First-principles data

Task: estimate the DFT-PBEsol result for ScAlPAs (space group P3m1).
Answer: elastic stiffness constant C13 57.09 GPa, elastic stiffness constant C33 91.77 GPa, elastic stiffness constant C44 8.16 GPa, Poisson's ratio ν_H in the Hill approximation 0.405, polycrystalline longitudinal elastic wave velocity v_l 5.297 km/s and polycrystalline transverse sound velocity 2.118 km/s

Task: estimate the r²SCAN+D3(BJ) result for trigonal MoVS3Te (space group No. 156).
Answer: elastic stiffness constant C13 9.92 GPa, elastic stiffness constant C33 54.90 GPa, elastic stiffness constant C44 13.50 GPa, highest spin moment of any atom 0.862 μ_B and Poisson's ratio ν_H in the Hill approximation 0.244

Task: estimate the DFT-PBEsol result for tetragonal scandium titanium indium oxide Sc2TiInO (space group No. 123).
Answer: elastic stiffness constant C13 88.89 GPa, elastic stiffness constant C33 234.3 GPa, elastic stiffness constant C44 68.11 GPa, highest spin moment of any atom 0.128 μ_B, Poisson's ratio ν_H in the Hill approximation 0.268 and polycrystalline longitudinal elastic wave velocity v_l 6.099 km/s

Task: estimate the DFT-PBEsol result for tetragonal AgScGeO4 (space group No. 82).
Answer: elastic stiffness constant C13 58.46 GPa, elastic stiffness constant C33 74.64 GPa, elastic stiffness constant C44 14.64 GPa, Poisson's ratio ν_H in the Hill approximation 0.405, polycrystalline longitudinal elastic wave velocity v_l 4.332 km/s and polycrystalline transverse sound velocity 1.729 km/s

Task: estimate the DFT-PBEsol result for rhombohedral Au-Cu-Sn compound Au2CuSn (space group No. 160).
Answer: elastic stiffness constant C13 90.50 GPa, elastic stiffness constant C33 134.0 GPa, elastic stiffness constant C44 10.93 GPa, intraband plasma frequency ω_p (isotropic average) 7.275 eV, basal-plane Drude plasma energy ħω_p 7.388 eV and Drude plasma energy ħω_p along the c axis 7.044 eV

Task: estimate the BLYP result for rhombohedral barium strontium fluoride BaSrF2 (space group No. 166).
Answer: elastic stiffness constant C13 24.15 GPa, elastic stiffness constant C33 61.79 GPa, elastic stiffness constant C44 13.49 GPa, Poisson's ratio ν_H in the Hill approximation 0.322, polycrystalline longitudinal elastic wave velocity v_l 3.901 km/s and polycrystalline transverse sound velocity 1.997 km/s

Task: estimate the DFT-PBEsol result for trigonal magnesium mercury zinc telluride MgHgZn2Te4 (space group No. 156).
Answer: elastic stiffness constant C13 27.55 GPa, elastic stiffness constant C33 82.02 GPa, elastic stiffness constant C44 13.41 GPa, Poisson's ratio ν_H in the Hill approximation 0.331, polycrystalline longitudinal elastic wave velocity v_l 3.343 km/s and polycrystalline transverse sound velocity 1.680 km/s

Q: What does DFT-HSE06 give for tetragonal Ir-Pt-Al compound IrPtAl2 (space group No. 123)?
A: The elastic stiffness constant C13 is 162.6 GPa, the elastic stiffness constant C33 is 337.6 GPa, the elastic stiffness constant C44 is 106.2 GPa, the Poisson's ratio ν_H in the Hill approximation is 0.285, the polycrystalline longitudinal elastic wave velocity v_l is 5.399 km/s and the polycrystalline transverse sound velocity is 2.962 km/s.

Q: What does DFT-r2SCAN give for tetragonal Mg-Sc-Mn compound MgSc3Mn2 (space group No. 123) (remark: doubtful: it relaxed to a cell whose proportions differ from the given one's by over 8%)?
A: The elastic stiffness constant C13 is 44.34 GPa, the elastic stiffness constant C33 is 65.33 GPa, the elastic stiffness constant C44 is 51.68 GPa, the highest spin moment of any atom is 3.994 μ_B, the Poisson's ratio ν_H in the Hill approximation is 0.250 and the polycrystalline longitudinal elastic wave velocity v_l is 5.284 km/s.

Task: estimate the DFT-PBEsol result for rhombohedral InAl4PAs4 (space group No. 160).
Answer: elastic stiffness constant C13 38.36 GPa, elastic stiffness constant C33 138.1 GPa, elastic stiffness constant C44 32.39 GPa, Poisson's ratio ν_H in the Hill approximation 0.277, empirical-model Hv 5.618 GPa and polycrystalline longitudinal elastic wave velocity v_l 5.530 km/s

Q: What does DFT-PBEsol give for SrPbWO6 (space group P312)?
A: The elastic stiffness constant C13 is 47.71 GPa, the elastic stiffness constant C33 is 79.66 GPa, the elastic stiffness constant C44 is 30.87 GPa, the Poisson's ratio ν_H in the Hill approximation is 0.334, the polycrystalline longitudinal elastic wave velocity v_l is 4.204 km/s and the polycrystalline transverse sound velocity is 2.101 km/s.

Task: estimate the DFT-PBEsol result for CaNiMnGe2 (space group I-4m2).
Answer: elastic stiffness constant C13 68.99 GPa, elastic stiffness constant C33 157.7 GPa, elastic stiffness constant C44 56.75 GPa, highest spin moment of any atom 2.397 μ_B, Poisson's ratio ν_H in the Hill approximation 0.268 and polycrystalline longitudinal elastic wave velocity v_l 4.866 km/s

Q: What does DFT-HSE06 give for tetragonal Ta-Nb-Au compound Ta2NbAu (space group No. 123)?
A: The elastic stiffness constant C13 is 155.6 GPa, the elastic stiffness constant C33 is 269.6 GPa, the elastic stiffness constant C44 is 58.53 GPa, the Poisson's ratio ν_H in the Hill approximation is 0.361, the polycrystalline longitudinal elastic wave velocity v_l is 4.313 km/s and the polycrystalline transverse sound velocity is 2.013 km/s.

Task: estimate the DFT-PBEsol result for tetragonal Mg-Ni-Cu compound Mg2NiCu (space group No. 123).
Answer: elastic stiffness constant C13 78.43 GPa, elastic stiffness constant C33 99.36 GPa, elastic stiffness constant C44 73.68 GPa, intraband plasma frequency ω_p (isotropic average) 6.859 eV, basal-plane Drude plasma energy ħω_p 6.817 eV and Drude plasma energy ħω_p along the c axis 6.940 eV

Task: estimate the DFT-PBEsol result for tetragonal yttrium cobalt phosphide YCoP2 (space group No. 119).
Answer: elastic stiffness constant C13 96.55 GPa, elastic stiffness constant C33 216.1 GPa, elastic stiffness constant C44 97.97 GPa, Poisson's ratio ν_H in the Hill approximation 0.251, polycrystalline longitudinal elastic wave velocity v_l 6.789 km/s and polycrystalline transverse sound velocity 3.912 km/s

Task: estimate the DFT-r2SCAN result for tetragonal InAlPSb (space group No. 115).
Answer: elastic stiffness constant C13 46.09 GPa, elastic stiffness constant C33 91.60 GPa, elastic stiffness constant C44 41.14 GPa, Poisson's ratio ν_H in the Hill approximation 0.273, empirical-model Hv 4.980 GPa and polycrystalline longitudinal elastic wave velocity v_l 4.855 km/s